DFT (r2SCAN) predicts that trigonal TiMoAs2 (space group P-3m1) has a number of electrons in occupied 4p states per As atom of 3.6 and a barycentre of the filled part of the As 4p band referenced to the Fermi energy of -3.98 eV. DFT (r2SCAN) gives orthorhombic ScMn6Ge6 (space group Immm) a number of electrons in occupied 3d states per Sc atom of 2.0, a barycentre of the filled part of the Sc 3d band referenced to the Fermi energy of -2.39 eV, a number of electrons in occupied 3d states per Mn atom of 5.9, a barycentre of the filled part of the Mn 3d band referenced to the Fermi energy of -2.16 eV, a number of electrons in occupied 4s states per Ge atom of 1.4 and a barycentre of the filled part of the Ge 4s band referenced to the Fermi energy of -9.09 eV. DFT (r2SCAN) predicts that tetragonal UAsS (space group P4/nmm) has a number of electrons in occupied 6d states per U atom of 2.3, a number of electrons in occupied 5f states per U atom of 3.0, a barycentre of the filled part of the U 5f band referenced to the Fermi energy of -0.64 eV, a number of electrons in occupied 4s states per As atom of 1.6, a barycentre of the filled part of the As 4s band referenced to the Fermi energy of -10.92 eV and a number of electrons in occupied 4p states per As atom of 3.3. DFT (r2SCAN) gives tetragonal Ni2PdAl3 (space group P4/mmm) a number of electrons in occupied 3d states per Ni atom of 9.0, a barycentre of the filled part of the Ni 3d band referenced to the Fermi energy of -2.36 eV, a number of electrons in occupied 4d states per Pd atom of 9.4, a barycentre of the filled part of the Pd 4d band referenced to the Fermi energy of -4.19 eV, a number of electrons in occupied 3p states per Al atom of 2.3 and a barycentre of the filled part of the Al 3p band referenced to the Fermi energy of -4.50 eV. r2SCAN+U gives monoclinic Ti2VO2(PO4)2 (space group P21/c) a number of electrons in occupied 2p states per O atom of 5.0 and an occupied O 2p band centre relative to the VBM of -5.54 eV. r2SCAN+rVV10 gives triclinic C5H16ClN2O4PPd (space group P-1) a number of electrons in occupied 3p states per Cl atom of 5.5 and an occupied Cl 3p band centre relative to the VBM of -2.33 eV. DFT (r2SCAN) gives tetragonal ordered LaGa3.5Al0.5 (space group P-4m2) a number of electrons in occupied 5d states per La atom of 2.1, a barycentre of the filled part of the La 5d band referenced to the Fermi energy of -2.95 eV, a number of electrons in occupied 4f states per La atom of 0.2, a barycentre of the filled part of the La 4f band referenced to the Fermi energy of -1.52 eV, a number of electrons in occupied 4s states per Ga atom of 1.0 and a barycentre of the filled part of the Ga 4s band referenced to the Fermi energy of -7.16 eV. DFT (r2SCAN) predicts that VFeNiRh (space group Pmmm) has a number of electrons in occupied 3d states per V atom of 3.9, a barycentre of the filled part of the V 3d band referenced to the Fermi energy of -2.45 eV, a number of electrons in occupied 3d states per Fe atom of 6.6, a barycentre of the filled part of the Fe 3d band referenced to the Fermi energy of -3.22 eV, a number of electrons in occupied 3d states per Ni atom of 8.8 and a barycentre of the filled part of the Ni 3d band referenced to the Fermi energy of -2.19 eV. r2SCAN+U gives triclinic EuFeP2O7 (space group P-1) a number of electrons in occupied 3p states per P atom of 1.0, an occupied P 3p band centre relative to the VBM of -9.48 eV, a number of electrons in occupied 2p states per O atom of 4.8 and an occupied O 2p band centre relative to the VBM of -7.32 eV. DFT (r2SCAN) gives rhombohedral Ba8Au3Si43 (space group R32) a number of electrons in occupied 5p states per Ba atom of 6.0, a barycentre of the filled part of the Ba 5p band referenced to the Fermi energy of -14.57 eV, a number of electrons in occupied 5d states per Au atom of 9.6, a barycentre of the filled part of the Au 5d band referenced to the Fermi energy of -5.81 eV, a number of electrons in occupied 3p states per Si atom of 3.0 and a barycentre of the filled part of the Si 3p band referenced to the Fermi energy of -4.47 eV. DFT (r2SCAN) predicts that monoclinic Ca3PbTi4O12 (space group Pm) has a number of electrons in occupied 2p states per O atom of 5.0 and an occupied O 2p band centre relative to the VBM of -2.78 eV. DFT (r2SCAN) predicts that La6ZnGe (space group I4/mmm) has a number of electrons in occupied 5d states per La atom of 2.4, a barycentre of the filled part of the La 5d band referenced to the Fermi energy of -1.21 eV, a number of electrons in occupied 4f states per La atom of 0.1, a barycentre of the filled part of the La 4f band referenced to the Fermi energy of -0.87 eV, a number of electrons in occupied 3d states per Zn atom of 9.9 and a barycentre of the filled part of the Zn 3d band referenced to the Fermi energy of -7.34 eV. DFT (r2SCAN) gives tetragonal Y2Pt2Bi (space group P4/mbm) a number of electrons in occupied 6p states per Bi atom of 3.4 and a barycentre of the filled part of the Bi 6p band referenced to the Fermi energy of -3.14 eV. DFT (r2SCAN) gives hexagonal Sc2TiZn6 (space group P6/mmm) a number of electrons in occupied 3d states per Sc atom of 2.2, a barycentre of the filled part of the Sc 3d band referenced to the Fermi energy of -1.78 eV, a number of electrons in occupied 3d states per Ti atom of 3.2, a barycentre of the filled part of the Ti 3d band referenced to the Fermi energy of -1.37 eV, a number of electrons in occupied 3d states per Zn atom of 9.9 and a barycentre of the filled part of the Zn 3d band referenced to the Fermi energy of -7.39 eV. DFT (r2SCAN) gives triclinic Sr4Y3F17 (space group P1) a number of electrons in occupied 4d states per Y atom of 0.9, an occupied Y 4d band centre relative to the VBM of -2.97 eV, a number of electrons in occupied 2p states per F atom of 5.7 and an occupied F 2p band centre relative to the VBM of -2.00 eV. DFT (r2SCAN) gives Sc2Ir3Ga9 (space group Cmcm) a number of electrons in occupied 3d states per Sc atom of 1.9, a barycentre of the filled part of the Sc 3d band referenced to the Fermi energy of -2.09 eV, a number of electrons in occupied 5d states per Ir atom of 8.1, a barycentre of the filled part of the Ir 5d band referenced to the Fermi energy of -3.15 eV, a number of electrons in occupied 4s states per Ga atom of 1.0 and a barycentre of the filled part of the Ga 4s band referenced to the Fermi energy of -7.01 eV. DFT (r2SCAN) gives CuInGa (space group P42/mmc) a number of electrons in occupied 4s states per Ga atom of 1.2, a barycentre of the filled part of the Ga 4s band referenced to the Fermi energy of -6.06 eV, a number of electrons in occupied 4p states per Ga atom of 2.1 and a barycentre of the filled part of the Ga 4p band referenced to the Fermi energy of -3.37 eV. DFT (r2SCAN) predicts that hexagonal La3RuAl3Sn2 (space group P-62m) has a number of electrons in occupied 3p states per Al atom of 2.0, a barycentre of the filled part of the Al 3p band referenced to the Fermi energy of -2.81 eV, a number of electrons in occupied 5s states per Sn atom of 1.3, a barycentre of the filled part of the Sn 5s band referenced to the Fermi energy of -7.35 eV, a number of electrons in occupied 5p states per Sn atom of 2.8 and a barycentre of the filled part of the Sn 5p band referenced to the Fermi energy of -2.04 eV. DFT (r2SCAN) predicts that tetragonal Sc2IrIn (space group P4/mmm) has a number of electrons in occupied 5p states per In atom of 2.5 and a barycentre of the filled part of the In 5p band referenced to the Fermi energy of -2.70 eV. DFT (r2SCAN) gives tetragonal Y3Zn2In (space group P4/mmm) a number of electrons in occupied 4d states per Y atom of 2.4, a barycentre of the filled part of the Y 4d band referenced to the Fermi energy of -1.73 eV, a number of electrons in occupied 3d states per Zn atom of 9.9, a barycentre of the filled part of the Zn 3d band referenced to the Fermi energy of -7.17 eV, a number of electrons in occupied 5s states per In atom of 1.2 and a barycentre of the filled part of the In 5s band referenced to the Fermi energy of -5.71 eV. DFT (r2SCAN) predicts that orthorhombic Mg2PdBi (space group Pmma) has a number of electrons in occupied 4d states per Pd atom of 9.7, a barycentre of the filled part of the Pd 4d band referenced to the Fermi energy of -3.25 eV, a number of electrons in occupied 6s states per Bi atom of 1.9, a barycentre of the filled part of the Bi 6s band referenced to the Fermi energy of -10.84 eV, a number of electrons in occupied 6p states per Bi atom of 3.7 and a barycentre of the filled part of the Bi 6p band referenced to the Fermi energy of -2.47 eV. DFT (r2SCAN) gives MgInSn (space group I4mm) a number of electrons in occupied 5p states per Sn atom of 2.8 and a barycentre of the filled part of the Sn 5p band referenced to the Fermi energy of -3.04 eV. DFT (r2SCAN) gives Sr10TiRu4O20 (space group I4/mmm) a number of electrons in occupied 3d states per Ti atom of 2.0, a barycentre of the filled part of the Ti 3d band referenced to the Fermi energy of -4.73 eV, a number of electrons in occupied 4d states per Ru atom of 5.9, a barycentre of the filled part of the Ru 4d band referenced to the Fermi energy of -4.04 eV, a number of electrons in occupied 2p states per O atom of 5.1 and a barycentre of the filled part of the O 2p band referenced to the Fermi energy of -3.77 eV. r2SCAN+U predicts that monoclinic Sr3Sn2VO9 (space group C2/m) has a number of electrons in occupied 2p states per O atom of 5.2 and an occupied O 2p band centre relative to the VBM of -3.20 eV.